Computed values

When La₂Mg₃O₆ (space group R3m, rhombohedral) is calculated with r2SCAN, the theoretical lowest direct bandgap is 1.417 eV. We ran r2SCAN on Ni₄PdCo₂Mn (space group Pmmm, orthorhombic) (remark: doubtful: it includes the strain energy of another functional's geometry) and found that its ΔHf is -0.03 eV atom⁻¹.